{"compound": "NiTe2O5", "space_group": "Pbcn", "method": "r2SCAN+U", "calculated energy gap [eV]": 2.56}
{"compound": "Al4 O8 Sn1", "space_group": "C2/m", "method": "r²SCAN", "calculated energy gap [eV]": 3.30}
{"compound": "LiMgIn37CrN40", "space_group": "Pm", "method": "r²SCAN", "E_form [eV atom⁻¹]": -0.11}
{"compound": "NaLaTa2O7", "space_group": "Imma", "method": "r²SCAN", "theoretical density [g cm⁻³]": 7.21, "E_compound − E_competing phases [meV/atom]": 38, "cohesive energy (E_coh) [eV atom⁻¹]": 6.91}
{"compound": "Er6 I10 Pt1", "space_group": "P-1", "method": "HSE", "remark": "4f levels left out", "calculated direct gap E_g^dir [eV]": 1.36, "calculated band gap with SOC [eV]": 1.19}
{"compound": "Y3ScO6", "space_group": "Ia-3", "method": "HSE", "calculated energy gap [eV]": 5.40}
{"compound": "Br1 F1 Nb2 O11 Ta3", "space_group": "P1", "method": "r2SCAN+D4", "E_form [eV atom⁻¹]": -2.88}
{"compound": "cation-ordered wurtzite Zn3WN4", "method": "r²SCAN", "modulus of rigidity [GPa]": 67, "tensile modulus [GPa]": 176}
{"compound": "Al1 Be2 Ge1 N5 Si1", "space_group": "Cc", "method": "HSEsol", "calculated energy gap [eV]": 6.11}
{"compound": "Cl1 O5 Y1 Zr2", "space_group": "P21/c", "method": "r2SCAN+rVV10", "E_form [eV atom⁻¹]": -3.68}
{"compound": "Pt2NiAl", "space_group": "P4/mmm", "system": "(111) surface", "method": "r²SCAN", "remark": "on (111), O next to Al, H to Pt", "E_a(H2O* dissociation, r2SCAN) [eV]": 0.35, "r2SCAN transition-state energy for H2O dissociation [eV]": -0.27}
{"compound": "Ba3SnTe5", "space_group": "I4/mcm", "method": "r2SCAN+rVV10", "modulus of rigidity [GPa]": 14, "tensile modulus [GPa]": 37}
{"compound": "Cd1 Cu2 O4", "space_group": "P2/c", "method": "r²SCAN", "theoretical density [g cm⁻³]": 5.84, "E_compound − E_competing phases [meV/atom]": 104, "cohesive energy (E_coh) [eV atom⁻¹]": 3.66}
{"compound": "Au1 Ru1 V2", "space_group": "P4/nmm", "method": "r²SCAN", "modulus of rigidity [GPa]": 77, "tensile modulus [GPa]": 202}
{"compound": "Ba2 Hf1 O12 Sr2 Zr3", "space_group": "P21/c", "system": "V(O) center", "method": "r2SCAN, against HSE06's band edges", "oxygen-vacancy donor ionization energy (E_C − E_D) [eV]": 0.63}
{"compound": "N7 P3 Sc2", "space_group": "P-421m", "method": "r²SCAN", "theoretical density [g cm⁻³]": 3.74, "E_compound − E_competing phases [meV/atom]": -212, "cohesive energy (E_coh) [eV atom⁻¹]": 5.53}